Calculated properties

formula & symmetry & functional & largest spin moment on one atom [μB] & observed \\
\hline
fluorite terbium dioxide & Fm-3m, no. 225 & LAK & 6.209 & ordered moment = 6.25 μB (for Tb) \\